Computed values

compound & method & remark & E_seg relative to the most stable bulk Ag site (negative = bound) [eV] \\
\hline
S diffusion in the Σ9 symmetric tilt grain boundary of fcc Ag with (221) boundary plane and [1-10] tilt axis & PBEsol & the same calculation in r2SCAN missed its lab check & -0.44 \\